Computed values

compound; case; functional; remark; result
aqueous cleavage of the Si-O bond of Si(OH)3-OH by water (helped by acetic acid); plus 3 explicit H2O, etchant conc. 1 M, proceeding associatively; ωB97M-V/SMD//B3LYP-D4; this method missed its lab check; "Gibbs energy barrier at 25 °C (largest rise from the reactants or any minimum reached first) 72.9 kJ/mol; log10 of the Eyring rate per bond in s⁻¹ (25 °C, 1 mol/L of etchant) 0.0; log10 of the second-order Eyring rate constant per bond in L mol⁻¹ s⁻¹ (25 °C, dilute limit) 0.0"
the aqueous oxidation of the Si-Si bond of Si(SiH3)(OH)2-SiH3 (a cluster model of silicon) by HO2⁻; 2 further explicit waters, etchant at 1 mol/L, multistep oxidation; ωB97M-V/SMD//B3LYP-D4; this method missed its lab check; "Gibbs energy barrier at 25 °C (largest rise from the reactants or any minimum reached first) 17.9 kJ/mol; log10 of the Eyring rate per bond in s⁻¹ (25 °C, 1 mol/L of etchant) 9.7"
Sn-O bond breaking by acid hydrolysis (H3O⁺, aqueous) in the Sn(OH)2F-OSn(OH)3 cluster model of SnO2; extra explicit H2O: 3, etchant: 1 mol/L, reaction type: hydrolysis; LC-ωPBE-D3(BJ)/SMD//B3LYP-D4; "this method missed its lab check; the metal has fewer neighbors than in many solids, so may react far more easily than its film; the metal may hold too few waters; ωB97M-V's barriers on metals are below measured ones; forms with a further bridge, which can be much lower, were left out"; "Gibbs energy barrier at 25 °C (largest rise from the reactants or any minimum reached first) 51.7 kJ/mol; log10 of the Eyring rate per bond in s⁻¹ (25 °C, 1 mol/L of etchant) 3.7"
acid-promoted hydrolysis of the Si–C linkage in Si(OH)3–CH2Si(OH)3 (model compound for SiC or SiCO) with aqueous H3O⁺; adduct-free direct alternative to the lowest reaction path identified, at 1 M etchant with 3 more explicit waters; PBE0-D3(BJ)/SMD//B3LYP-D4; "this method missed its lab check; probably too high, as the hydronium must stay beside the bond"; Gibbs energy barrier at 25 °C (largest rise from the reactants or any minimum reached first) 156.7 kJ/mol
the aqueous cleavage of the Ga-As bond of Ga(OH)2(H2O)-AsH2 (a cluster model of GaAs) by HCl; 3 further explicit waters, etchant at 1 mol/L, its parts already together, an alternative to the lowest path found, direct path with no adduct; ωB97M-V/C-PCM//B3LYP-D4; "this method missed its lab check; the metal has fewer neighbors than in many solids, so may react far more easily than its film; the metal may hold too few waters; ωB97M-V's barriers on metals are below measured ones"; Gibbs energy barrier at 25 °C (largest rise from the reactants or any minimum reached first) 103.7 kJ/mol
aqueous reaction in which the HO2⁻ anion oxidizes the gallium–arsenic bond of the GaAs model cluster Ga(OH)2(H2O)-AsH2; extra explicit H2O: 3, etchant: 1 mol/L, path: alternative to lowest found, mechanism: multistep oxidation; ωB97M-V/SMD//B3LYP-D4; "this method missed its lab check; probably too high, as this functional overestimates saddles with a long O-O bond; the metal has fewer neighbors than in many solids, so may react far more easily than its film; the metal may hold too few waters; ωB97M-V's barriers on metals are below measured ones"; Gibbs energy barrier at 25 °C (largest rise from the reactants or any minimum reached first) 107.6 kJ/mol
H2O2-induced oxidation in water of the Ga–As linkage in a Ga(OH)2(H2O)–AsH2 cluster representing GaAs; 1 further explicit water, etchant at 1 mol/L, a third alternative to the lowest path found, one-step oxidation; PBE0-D3(BJ)/SMD//B3LYP-D4; "this method missed its lab check; a closed shell was kept, though an open one is lower; the metal has fewer neighbors than in many solids, so may react far more easily than its film; the metal may hold too few waters; ωB97M-V's barriers on metals are below measured ones"; Gibbs energy barrier at 25 °C (largest rise from the reactants or any minimum reached first) 113.3 kJ/mol
aqueous oxidation of the Si-Si bond of SiH(OSiH3)2-SiH3 (a cluster model of silicon's native oxide) by peracetic acid with HF; multi-step oxidation pathway, 3 extra explicit waters, 1 mol L⁻¹ pre-associated etchant; r²SCAN-D4/SMD//B3LYP-D4; this method missed its lab check; "Gibbs energy barrier at 25 °C (largest rise from the reactants or any minimum reached first) 60.3 kJ/mol; log10 of the Eyring rate per bond in s⁻¹ (25 °C, 1 mol/L of preassociated etchant) 2.2"